{"formula": "Li₅NCl₂", "sg": "R-3m", "xc": "optB86b-vdW", "energy of formation [eV/atom]": -1.3}
{"formula": "3R-lithium titanium disulfide", "sg": "R-3m", "xc": "G0W0@r2SCAN", "narrowing of the bands at the Fermi level by G0W0 from r2SCAN [%]": 9, "occupied bandwidth by G0W0 from r2SCAN [eV]": 1.02, "quasiparticle weight Z at the Fermi level by G0W0 from r2SCAN": 0.535}
{"formula": "In₃Sc₂", "sg": "P4/m", "xc": "r2SCAN", "remark": "the magnetic order is undecided", "largest atomic moment [μB]": 0.11, "magnetisation [T]": 0.03, "size of the spin polarisation at Fermi level [%]": 14, "lead of parallel spins over the best other order [meV per magnetic atom]": 1}
{"formula": "NbI₃Cl", "sg": "C2/m", "case": "(023) surface", "xc": "r2SCAN+rVV10", "remark": "perhaps lowered by a distortion", "surface energy [J/m2]": 0.2}
{"formula": "KIn2Sb2", "sg": "P63/mmc", "xc": "r2SCAN+rVV10", "net moment [μB/atom]": 0.0}
{"formula": "RuMn₂Ba₃O₉", "sg": "C2/m", "xc": "r2SCAN+U", "net moment [μB/atom]": 0.0}
{"formula": "In₂Ti₃N", "sg": "P4₁32", "xc": "r2SCAN", "bulk modulus [GPa]": 147}
{"formula": "FeMn₄Ge₃", "sg": "P-31m", "case": "(10-10) surface", "xc": "r2SCAN", "surface energy [J/m2]": 1.4}
{"formula": "ZrCu7Al5", "sg": "Imm2", "xc": "r2SCAN with the coupling to phonons", "Sommerfeld coefficient γ in r2SCAN, with any correction for spin-orbit coupling [mJ/(mol K²)]": 10.06}
{"formula": "Ag2ZnSiTe4", "sg": "I-4", "xc": "strained cells' levels (r2SCAN, without spin-orbit coupling)", "electrons' deformation potential [eV]": 5.6}
{"formula": "HfCu₂Te₃", "sg": "C2/m", "xc": "r2SCAN", "net moment [μB/atom]": 0.0}
{"formula": "SnCa₃H₂", "sg": "Cmcm", "case": "(221) surface", "xc": "r2SCAN", "ionization energy [eV]": 3.2}
{"formula": "Sn₃Yb₉O₂", "sg": "P-3m1", "xc": "r2SCAN", "density [g/cm³]": 9.73, "energy above competing phases [meV/atom]": 23, "cohesive energy [eV/atom]": 3.81, "states at Fermi level [per eV per atom]": 0.27}
{"formula": "Nb4NiGe", "sg": "P4/mcc", "case": "(211) surface, no spin", "xc": "r2SCAN", "surface energy [J/m2]": 2.4}
{"formula": "Al₁₀MgO₁₆", "sg": "R3m", "xc": "r2SCAN", "calculated band gap [eV]": 5.5}
{"formula": "Nb₂ZrC₃", "sg": "P-3m1", "xc": "r2SCAN with the coupling to phonons", "Sommerfeld coefficient γ in r2SCAN [mJ/(mol K²)]": 6.80}
{"formula": "ZrSeS", "sg": "P3m1", "xc": "r2SCAN+rVV10", "volume [Å³/atom]": 24}
{"formula": "SnKIO₆", "sg": "P312", "xc": "HSE06", "energy of formation [eV/atom]": -1.0}
{"formula": "HgCd2S3", "sg": "Cc", "xc": "r2SCAN+rVV10", "mean energy of the longitudinal polar phonons [meV]": 28, "static permittivity behind the polarons": 12.1}
{"formula": "Ag2CdSiTe3Se", "sg": "P1", "xc": "r2SCAN+rVV10", "Debye mean of the sound speeds [km/s]": 1.70, "highest sound speed in any direction [km/s]": 3.53, "lowest sound speed in any direction [km/s]": 1.13, "acoustic impedance of a polycrystal [MRayl]": 18.7, "least lattice thermal conductivity at 300 K by Cahill's model [W/(m K)]": 0.36}
{"formula": "ilmenite-type lithium metaarsenate", "sg": "R-3", "xc": "r2SCAN", "density [g/cm³]": 4.54, "energy above competing phases [meV/atom]": -39, "cohesive energy [eV/atom]": 4.31, "observed": "LiAsO3 (C2/c): density 3.66 g/cm³ (single crystal, pycnometry)"}
{"formula": "PmLiTe₂", "sg": "P3m1", "case": "temperature: 300", "xc": "r2SCAN", "lattice thermal conductivity along c at 300 K by the Boltzmann equation in r2SCAN [W/(m K)]": 2.56}
{"formula": "ordered Hg₀.₂₅Zn₀.₇₅Se", "sg": "Pmn2₁", "case": "(010) surface", "xc": "r2SCAN+rVV10", "surface energy [J/m2]": 0.4}
{"formula": "ZnCu₂SiTe₂Se₂", "sg": "Fmm2", "xc": "AMSET without the carriers' screening of phonons (r2SCAN's bands fitted to HSE06's, with spin-orbit coupling)", "Seebeck coefficient with 10¹⁹ electrons per cm³ at 600 K by AMSET [μV/K]": -240, "rate at which polar phonons scatter electrons in the pure crystal at 600 K [per ps]": 40.3}